DFT results

Task: estimate the HSEsol result for Zn5TeSe4 in Immm.
Answer: calculated band gap 0.00 eV

Q: What does r2SCAN give for C1 Cu1 Nb2 S2 in P3m1, trigonal (-0.5% (11-20) biaxial strain) (remark: without LO-TO splitting)?
A: The top zone-centre optical mode is 622 cm-1.